Simulation summary

Q: What does HSE06 ΔSCF give for an Al atom (bonded to 3 O at 1.73 to 1.87 Å and 1 Al at 2.58 Å; 1.2 Å from the defect's centre; 3.8 Å into the amorphous Al2O3 from the interface) at an O vacancy (charge 0; 4.4 Å into the amorphous Al2O3 from the interface) in a stack of amorphous Al2O3 on amorphous SiO2 (remark: atoms' shifts narrowly missed their lab check; one small model of the interface; includes a wider rearrangement of the stack; atoms move off their sites; the frozen core made Al's shifts 12% off in test molecules)?
A: The ΔBE(Al 2p) vs. the interior mean of defect-free amorphous Al2O3 is -1.01 eV.

Task: estimate the HSE06 ΔSCF on r²SCAN geometries result for the Al(Ga)–O(i) center in ZnGaInO4 in P2/m, No. 10 (Ga and Zn ordered in rows, charge -2, atom: Al with 5 O at 1.74 to 2.12 Å, part of the defect) (remark: such values missed their lab check, which had only other elements).
Answer: Al 2p binding energy minus that of aluminum substituting for gallium in charge state 0 -0.99 eV

Task: estimate the HSE06 ΔSCF on r²SCAN geometries result for Pt on Al's site in wurtzite AlN in P63mc (charge -3, atom: Al with 4 N at 1.88 to 1.99 Å and 1 Pt at 2.45 Å, 2.4 Å from the defect) (remark: such values missed their lab check, which had only other elements).
Answer: Al 2p XPS chemical shift relative to the defect-free host -1.75 eV

Q: What does HSE06 ΔSCF on r²SCAN geometries give for Os(Al) in sapphire (Al2O3) (charge -1, atom: Al with 6 O at 1.79 to 2.01 Å, 3.3 Å from the defect) (remark: such values missed their lab check, which had only other elements)?
A: The Al 2p XPS chemical shift relative to the defect-free host is -0.54 eV.

Q: What does PBEsol ΔSCF on HSE06 geometries give for an Al atom (bonded to 6 O at 1.83 to 2.16 Å; 4.4 Å into the amorphous Al2O3 from the interface) in a stack of bixbyite-In2O3(001)/a-Al2O3 heterostructure (remark: atoms' shifts narrowly missed their lab check; one small model of the interface; the frozen core made Al's shifts 12% off in test molecules)?
A: The Al 2p core-level shift with respect to the mean binding energy in the a-Al2O3 interior is 0.29 eV, the ΔE_B(Al 2p, initial state) relative to the amorphous Al2O3 interior mean is 0.39 eV and the final-state contribution to the Al 2p core-level shift relative to the mean line inside the amorphous Al2O3 is -0.10 eV.

Q: What does r²SCAN ΔSCF on HSE06 geometries give for an Al atom (bonded to 4 O at 1.73 to 1.81 Å; 3.1 Å from the defect's centre; 0.9 Å into the amorphous InGaZn4O7 from the interface) at an O vacancy with added 2 H (charge +4; 1.6 Å into the amorphous Al2O3 from the interface) in a stack of a-Al2O3-coated a-InGaZn4O7 (remark: atoms' shifts narrowly missed their lab check; one small model of the interface; includes a wider rearrangement of the stack; atoms move off their sites; the passivant doesn't stay bonded at the defect; the frozen core made Al's shifts 12% off in test molecules)?
A: The Al 2p core-level shift relative to the same atom in the defect-free structure is 0.97 eV.

Task: estimate the r²SCAN ΔSCF on HSE06 geometries result for an Al atom (bonded to 3 O at 1.77 to 1.89 Å and 1 N at 1.83 Å; 0.4 Å into the amorphous Al2O3 from the interface) in a stack of a-Al2O3-coated a-Si3N4 (remark: atoms' shifts narrowly missed their lab check; one small model of the interface; the frozen core made Al's shifts 12% off in test molecules).
Answer: Al 2p core-level shift with respect to the mean binding energy in the a-Al2O3 interior -0.57 eV

Task: estimate the LAK ΔSCF on r²SCAN geometries result for an Al atom (bonded to 4 O at 1.75 to 1.92 Å; 2.8 Å from the defect's centre; 3.3 Å into the amorphous Al2O3 from the electrode's outer plane) at an O vacancy (1.9 Å into the amorphous Al2O3 from the electrode's outer plane) in a stack of amorphous Al2O3 between TiN(001) electrodes with 5.2 more O per nm² (remark: atoms' shifts narrowly missed their lab check; one small model of the interface; the stack has a lower, rebuilt form; the shift's zero is unsure by a few tenths of an eV; the frozen core made Al's shifts 12% off in test molecules).
Answer: Al 2p CLS vs. the mean BE 3–5.5 Å from the metal in defect-free a-Al2O3 0.48 eV

Task: estimate the LAK ΔSCF on r²SCAN geometries result for an Al atom (bonded to 8 Ti at 2.69 to 2.86 Å and 1 Hf at 3.00 Å; in the electrode's outer plane) in a stack of m-HfO2(001) between two Ti3AlC(001) contacts (remark: atoms' shifts narrowly missed their lab check; one small model of the interface; the stack's own moments are left out; the frozen core made Al's shifts 12% off in test molecules).
Answer: E_B(Al 2p) − mean E_B(Al 2p, electrode interior) -0.56 eV

Q: What does HSE06 ΔSCF give for an Al atom (bonded to 2 O at 1.80 to 1.87 Å and 2 N at 1.88 to 1.90 Å; 1.9 Å from the defect's centre; 0.8 Å into the Al0.25Ga0.75N from the interface at the Ga face (0001) of Al0.25Ga0.75N) at an N vacancy (charge +1; 1.5 Å into the Al0.25Ga0.75N from the interface at the Ga face (0001) of Al0.25Ga0.75N) in a stack of Al2O3/Al0.25Ga0.75N(0001) (remark: atoms' shifts narrowly missed their lab check; one small model of the interface; the glass has partly ordered; includes a wider rearrangement of the stack; atoms move off their sites; the frozen core made Al's shifts 12% off in test molecules)?
A: The Al 2p core-level shift relative to the same atom in the defect-free structure is 0.62 eV.

Q: What does r²SCAN ΔSCF give for Al on Ga's site next to interstitial Ga in β-Ga2O3 in C2/m (charge +1, on the Ga site with 4 O at 1.84 to 1.87 Å, atom: Al with 4 O at 1.72 to 1.83 Å and 1 Ga at 2.60 Å, part of the defect) (remark: such values missed their lab check, which had only other elements)?
A: The Al 2p binding energy minus that of aluminum substituting for gallium in charge state 0 is 0.02 eV, the initial-state term of ΔE_B(Al 2p) (reference: Al on the Ga site, defect charge 0) is -0.01 eV and the core-hole screening contribution to the Al 2p binding-energy shift with respect to substitutional Al_Ga with charge 0 is 0.03 eV.

Q: What does LAK ΔSCF on r²SCAN geometries give for an Al atom (bonded to 6 O at 1.86 to 2.12 Å; 3.4 Å into the amorphous Al2O3 from the electrode's outer plane) in a stack of Pt(111)/amorphous Al2O3/Pt(111) stack (remark: atoms' shifts narrowly missed their lab check; one small model of the interface; the shift's zero is unsure by a few tenths of an eV; the frozen core made Al's shifts 12% off in test molecules)?
A: The Al 2p core-electron binding energy shift (ΔCEBE), zeroed at the mean for amorphous Al2O3 lying 3 to 5.5 Å from the metal is 0.36 eV.

Q: What does PBEsol ΔSCF on HSE06 geometries give for an Al atom (bonded to 3 N at 1.92 to 1.93 Å; 0.0 Å from the defect's centre; 0.7 Å into the Al0.25Ga0.75N from the interface at the metal face (0001) of Al0.25Ga0.75N) at an Al dangling bond (backed by three N) (charge 0; spin moment 1 μB; 0.7 Å into the Al0.25Ga0.75N from the interface at the metal face (0001) of Al0.25Ga0.75N) in a stack of Al0.25Ga0.75N with Si3N4 films on its polar faces (remark: atoms' shifts narrowly missed their lab check; one small model of the interface; the mean of any spin-split line; the frozen core made Al's shifts 12% off in test molecules)?
A: The Al 2p core-level shift relative to the same atom in the defect-free structure is 0.21 eV.

Q: What does r²SCAN ΔSCF on HSE06 geometries give for an Al atom (bonded to 4 O at 1.85 to 1.92 Å; 2.0 Å from the defect's centre; 4.6 Å into the amorphous Al2O3 from the interface) at an O vacancy (charge 0; 4.5 Å into the amorphous Al2O3 from the interface) in a stack of cation-terminated In0.5Ga0.5As(001)/Al2O3 heterostructure (remark: atoms' shifts narrowly missed their lab check; one small model of the interface; the alloy is an ordered stand-in; the frozen core made Al's shifts 12% off in test molecules)?
A: The ΔBE(Al 2p) vs. the interior mean of defect-free amorphous Al2O3 is -0.28 eV.

Task: estimate the HSE06 ΔSCF on r²SCAN geometries result for the Al(Si)–Te(Si) center in diamond cubic Si (charge +1, atom: Al with 3 Si at 2.39 to 2.40 Å and 1 Te at 2.69 Å, part of the defect) (remark: such values missed their lab check, which had only other elements; one k-point can split like atoms by about 0.3 eV).
Answer: Al 2p binding energy minus that of aluminum substituting for silicon in charge state -1 1.35 eV

Q: What does HSE06 ΔSCF give for an Al atom (bonded to 4 O at 1.71 to 1.72 Å; 2.2 Å from the defect's centre; 1.5 Å into the amorphous Al2O3 from the interface) at an O vacancy (charge +2; 1.9 Å into the amorphous Al2O3 from the interface) in a stack of amorphous HfO2 on amorphous Al2O3 (remark: atoms' shifts narrowly missed their lab check; one small model of the interface; includes a wider rearrangement of the stack; the frozen core made Al's shifts 12% off in test molecules)?
A: The ΔBE(Al 2p) vs. the interior mean of defect-free amorphous Al2O3 is -0.06 eV.